Calculated properties

## Ru3Nb5O16 (P-421m), (110) surface
DFT-r2SCAN results
surface energy: 1.18 J/m²

## Al2RhSr (010) (Cmcm, no. 63)
DFT-r2SCAN results
surface energy: 0.80 J/m²